Simulation summary

Calculations on C on O's site next to a vacancy of O in HfO2 [Pca21] (charge +3, spin 1/2, on the O site with 3 Hf at a mean 2.10 Å and the O site with 4 Hf at a mean 2.18 Å, about C1 symmetry, nucleus: O with 4 Hf at 2.12 to 2.32 Å, 2.77 Å from the atom with the most spin) with PBEsol on HSE06 geometries (remark: the electron may be partly the host's own) yield an isotropic ¹⁷O hyperfine coupling a of -12.2 MHz, an axial ¹⁷O hyperfine coupling b (A∥ = a + 2b) of -5.30 MHz, a quadrupole coupling eQVzz/h of ¹⁷O of 0.98 MHz and a net spin on the atom (in its Voronoi cell) of 0.039 electrons.